With MS1, we obtain for FePt2 (I4/mmm) a calculated Eg of 0.00 eV.